Computed values

Q: What does SOGGA give for WTa2Mo3 (space group Cmm2)?
A: The average volume per atom is 16 Å^3/atom.

Q: What does PET-MAD-S 1.6 (machine-learned potential) give for Ta5C2Ge2Sn (space group R3m)?
A: The average volume per atom is 18 Å^3/atom.

Task: estimate the DFT-r2SCAN result for Ag2HgSnTe4 (space group I-42m).
Answer: average volume per atom 34 Å^3/atom

Q: What does DFT-PBEsol give for InGa4N5 (space group Imm2)?
A: The average volume per atom is 12 Å^3/atom.

Q: What does DFT-r2SCAN give for Ti3Mn2Pd (space group P4/mmm)?
A: The average volume per atom is 14 Å^3/atom.

Task: estimate the HSE12 result for Ir5Ni (space group P4/mmm).
Answer: average volume per atom 13 Å^3/atom

Task: estimate the r²SCAN+SOC result for NaPt2S3 (space group R-3m).
Answer: average volume per atom 21 Å^3/atom

Task: estimate the DFT-PBEsol result for Mg2PtCu (space group Fm-3m).
Answer: average volume per atom 15 Å^3/atom